Calculated properties

Task: estimate the r2SCAN+rVV10 result for InSb2S4I (space group C2/m, no. 12).
Answer: volume 26.2 Å³ per atom

Task: estimate the r2SCAN+rVV10 result for LiAuI2 (space group C2/c).
Answer: volume 31.5 Å³ per atom